Simulation summary

crystal  symmetry  system  method  result
MgZn4Se5  I-4m2  -  HSE06  theoretical minimum direct energy gap 2.599 eV
CaMo2O4  I41/amd  +1.2% uniaxial strain along [100]  HSE06  theoretical minimum direct energy gap 2.199 eV; highest spin moment of any atom 1.794 μ_B; strain energy 1.411 meV/atom; uniaxial stress (tension positive) 3.065 GPa
Cd3Mg2S5  I-4m2  at the lattice parameters of Mg2Cd3Se5  TPSS  theoretical minimum direct energy gap 1.681 eV
SrBaS2O8  R-3  external pressure of 15 GPa  r2SCAN  theoretical minimum direct energy gap 7.566 eV